Si–H bond cleavage in SiH(OH)2-H by OH⁻ in aqueous solution, 3 extra explicit H2O, [etchant] = 1 M, associative pathway by ωB97M-V/SMD//B3LYP-D4 (remark: this method missed its lab check) → Gibbs energy change ΔG for forming the prereaction complex from the separated reactants at 25 °C -6.6 kJ mol⁻¹, activation free energy from the separated reactants to the first transition state (Si–O bond formation) at 25 °C 39.2 kJ mol⁻¹, free energy of intermediate 1 (adduct) at 25 °C with respect to the separated reactants 1.4 kJ mol⁻¹, ΔG‡(TS2) with respect to the separated reactants for Si–H bond scission at 25 °C 31.4 kJ mol⁻¹, second-intermediate free energy referenced to the free reactants (bond broken, entering group bonded to the centre, 25 °C) -0.7 kJ mol⁻¹, free energy of the H-transfer transition state TS3 relative to the isolated reactants at 25 °C 4.4 kJ mol⁻¹
OH⁻-induced Ge-H bond rupture in the GeH2(SiH3)-H cluster of SiGe, with N(CH3)4⁺, in water, extra explicit H2O: 3, etchant: 1 mol/L, preassociated, pathway: direct, no adduct by LC-ωPBE-D3(BJ)/SMD//B3LYP-D4 (remark: this method missed its lab check) → Gibbs energy change ΔG for forming the prereaction complex from the separated reactants at 25 °C 22.2 kJ mol⁻¹, Gibbs free energy of the intermediate (bond cleaved, new group on the central atom) relative to the separated reactants at 25 °C 114.3 kJ mol⁻¹, Gibbs energy ΔG of the post-reactive complex relative to the reactants at infinite separation (25 °C) 17.2 kJ mol⁻¹
Ge-Si oxidation in GeH(SiH3)(OH)-SiH3 (cluster model for SiGe) by peroxyethanoic acid with added HF, aqueous, +3 explicit H2O, [preassociated etchant] = 1 M, stepwise oxidation by r²SCAN-D4/SMD//B3LYP-D4 (remark: this method missed its lab check) → Gibbs energy change ΔG for forming the prereaction complex from the separated reactants at 25 °C 18.3 kJ mol⁻¹, Gibbs energy change at 25 °C on going from the separated reactants to transition state 1 (Si-O formation accompanied by 3 H transfers) 54.7 kJ mol⁻¹, Gibbs free energy of the intermediate (bond intact) relative to the separated reactants at 25 °C 51.1 kJ mol⁻¹, Gibbs energy of the second transition state relative to the separated reactants (Ge-O forms, Ge-Si breaks, O-O breaks and 3 H transfers, 25 °C) 38.7 kJ/mol, Gibbs energy ΔG of the post-reactive complex relative to the reactants at infinite separation (25 °C) -426.3 kJ mol⁻¹
Ge(OH)F2-GeH3 + CH3COOOH reaction (aqueous Ge-Ge oxidation, cluster model of Ge), multistep oxidation in 1 M etchant with 3 extra explicit solvent waters by PBE0-D3(BJ)/SMD//B3LYP-D4 (remark: this method missed its lab check) → Gibbs energy change ΔG for forming the prereaction complex from the separated reactants at 25 °C 26.1 kJ mol⁻¹, Gibbs energy of the first intermediate relative to the separated reactants (with the bond broken and nothing in its place, 25 °C) 44.7 kJ/mol, G_rel of Int2 (bond cleaved without replacement, T = 25 °C, isolated reactants as zero) 44.9 kJ mol⁻¹, Gibbs energy of the third transition state relative to the separated reactants (Ge-O forms, O-O breaks and 2 H transfers, 25 °C) 86.1 kJ/mol, Gibbs energy ΔG of the post-reactive complex relative to the reactants at infinite separation (25 °C) -324.5 kJ mol⁻¹
aqueous-phase scission of the germanium–silicon bond in Ge(SiH3)(OH)F-SiH3 (a molecular model for SiGe) by the OH⁻ ion, 3 extra explicit H2O, [etchant] = 1 M, associative pathway by LC-ωPBE-D3(BJ)/SMD//B3LYP-D4 (remark: this method missed its lab check) → Gibbs energy change ΔG for forming the prereaction complex from the separated reactants at 25 °C 3.9 kJ mol⁻¹, ΔG‡(TS1) vs. separated reactants (Ge–O formation + H transfer, 25 °C) 19.4 kJ mol⁻¹, free energy of intermediate 1 (adduct) at 25 °C with respect to the separated reactants -10.8 kJ mol⁻¹, ΔG‡(TS2) with respect to the separated reactants for Ge–Si bond scission at 25 °C 85.7 kJ mol⁻¹, second-intermediate free energy referenced to the free reactants (bond broken, entering group bonded to the centre, 25 °C) 80.0 kJ mol⁻¹, free energy of the H-transfer transition state TS3 relative to the isolated reactants at 25 °C 84.9 kJ mol⁻¹
the aqueous oxidation of the Si-H bond of Si(SiH3)F2-H (a cluster model of silicon) by H2O2 with NH3, 3 further explicit waters, etchant at 1 mol/L, its parts already together, multistep oxidation by PBE0-D3(BJ)/SMD//B3LYP-D4 (remark: this method missed its lab check) → Gibbs energy change ΔG for forming the prereaction complex from the separated reactants at 25 °C 27.0 kJ mol⁻¹, ΔG‡(TS1) vs. separated reactants (Si–O formation + H transfer, 25 °C) 32.6 kJ mol⁻¹, Gibbs free energy of the intermediate (adduct) relative to the separated reactants at 25 °C -10.6 kJ mol⁻¹, ΔG‡ of TS2 for H transfer with O–H formation, Si–H cleavage and O–O cleavage at 25 °C, measured from the separated reactants 34.1 kJ mol⁻¹, Gibbs energy ΔG of the post-reactive complex relative to the reactants at infinite separation (25 °C) -463.0 kJ mol⁻¹
Si nitride Si-N scission by HF (Si(NH2)2(OH)-NHSiH3 cluster, aqueous phase), etchant at 1 mol/L, no additional explicit waters, associative path by LC-ωPBE-D3(BJ)/SMD//B3LYP-D4 (remark: this method missed its lab check) → Gibbs energy change ΔG for forming the prereaction complex from the separated reactants at 25 °C -15.4 kJ mol⁻¹, activation free energy from the separated reactants to the first transition state (Si–F bond formation) at 25 °C 10.2 kJ mol⁻¹, free energy of intermediate 1 (adduct) at 25 °C with respect to the separated reactants -73.5 kJ mol⁻¹, Gibbs energy ΔG of transition state 2 (transfer of hydrogen) relative to the infinitely separated reactants at 25 °C 40.4 kJ mol⁻¹, Gibbs free energy change from the separated reactants to the second intermediate, an adduct, at 25 °C -7.4 kJ mol⁻¹, Gibbs free energy change from the isolated reactants to transition state 3 (silicon–nitrogen bond scission) at 25 °C 1.1 kJ mol⁻¹
the aqueous cleavage of the Si-N bond of Si(OH)3-NHSiH3 (a cluster model of silicon nitride) by H3PO4, 6 further explicit waters, etchant at 1 mol/L, associative path by r²SCAN-D4/SMD//B3LYP-D4 (remark: this method missed its lab check) → Gibbs energy change ΔG for forming the prereaction complex from the separated reactants at 25 °C 11.9 kJ mol⁻¹, activation free energy from the separated reactants to the first transition state (Si–O bond formation) at 25 °C 33.6 kJ mol⁻¹, Gibbs free energy of the intermediate (adduct) relative to the separated reactants at 25 °C -0.1 kJ mol⁻¹, ΔG‡(TS2) with respect to the separated reactants for Si–N bond scission at 25 °C 22.0 kJ mol⁻¹, Gibbs energy ΔG of the post-reactive complex relative to the reactants at infinite separation (25 °C) -31.4 kJ mol⁻¹
oxidation of the Ge–Ge bond in the germanium cluster model Ge(OH)3–GeH3 by ClO⁻ in aqueous solution, microsolvated by 3 additional waters, 1 mol/L etchant, concerted oxidation by LC-ωPBE-D3(BJ)/SMD//B3LYP-D4 (remark: this method missed its lab check) → Gibbs energy change ΔG for forming the prereaction complex from the separated reactants at 25 °C 29.4 kJ mol⁻¹, Gibbs energy of the transition state relative to the separated reactants (2 Ge-O bonds form, Ge-Ge breaks and O-Cl breaks, 25 °C) 107.9 kJ/mol, Gibbs energy ΔG of the post-reactive complex relative to the reactants at infinite separation (25 °C) -331.5 kJ mol⁻¹
the aqueous cleavage of the Si-F bond of Si(OH)3-F by water, 6 further explicit waters, in pure water, associative path by LC-ωPBE-D3(BJ)/SMD//B3LYP-D4 (remark: this method missed its lab check) → Gibbs energy change ΔG for forming the prereaction complex from the separated reactants at 25 °C 4.8 kJ mol⁻¹, activation free energy from the separated reactants to the first transition state (Si–O bond formation) at 25 °C 39.0 kJ mol⁻¹, free energy of intermediate 1 (adduct) at 25 °C with respect to the separated reactants 29.4 kJ mol⁻¹, Gibbs free energy change from the separated reactants to the second intermediate, an adduct, at 25 °C 43.8 kJ mol⁻¹, Gibbs free energy change from the isolated reactants to transition state 3 (silicon–fluorine bond scission) at 25 °C 64.4 kJ mol⁻¹, Gibbs energy ΔG of the post-reactive complex relative to the reactants at infinite separation (25 °C) 19.3 kJ mol⁻¹
the aqueous cleavage of the Si-O bond of Si(OH)2-O in the ring Si(OH)2O(SiH2O) (a cluster model of strained SiO2) by HF2⁻ with NH4⁺, 3 further explicit waters, etchant at 1 mol/L, its parts already together, associative path by ωB97M-V/SMD//B3LYP-D4 (remark: this method missed its lab check) → Gibbs energy change ΔG for forming the prereaction complex from the separated reactants at 25 °C 13.8 kJ mol⁻¹, ΔG‡(TS1) vs. separated reactants (Si–F formation + H transfer, 25 °C) 23.0 kJ mol⁻¹, Gibbs free energy of the intermediate (adduct) relative to the separated reactants at 25 °C -22.5 kJ mol⁻¹, ΔG(separated reactants → TS2) for Si–O bond cleavage with transfer of hydrogen at 25 °C -18.6 kJ mol⁻¹, Gibbs energy ΔG of the post-reactive complex relative to the reactants at infinite separation (25 °C) -96.4 kJ mol⁻¹
aqueous cleavage of the Si-Sb bond of SiH2(OH)-SbH2 (a cluster model of antimony-doped silicon) by HF2⁻ with NH4⁺, associative mechanism, 3 additional explicit waters, preformed etchant complex at 1 mol/L by PBE0-D3(BJ)/SMD//B3LYP-D4 (remark: this method missed its lab check) → Gibbs energy change ΔG for forming the prereaction complex from the separated reactants at 25 °C 17.9 kJ mol⁻¹, activation free energy from the separated reactants to the first transition state (Si–F bond formation) at 25 °C 49.8 kJ mol⁻¹, free energy of intermediate 1 (adduct) at 25 °C with respect to the separated reactants 36.7 kJ mol⁻¹, ΔG‡(TS2) with respect to the separated reactants for Si–Sb bond scission at 25 °C 40.0 kJ mol⁻¹, second-intermediate free energy referenced to the free reactants (bond broken, entering group bonded to the centre, 25 °C) 32.5 kJ mol⁻¹, Gibbs energy ΔG of the post-reactive complex relative to the reactants at infinite separation (25 °C) -56.6 kJ mol⁻¹